Simulation summary

r²SCAN+rVV10 with HSE06 band edges predicts that interstitial Na in zinc-blende InAs (space group F-43m) has a (+/0) CTL above the VBM of 0.42 eV and a (+/0) CTL below the CBM of 0.00 eV.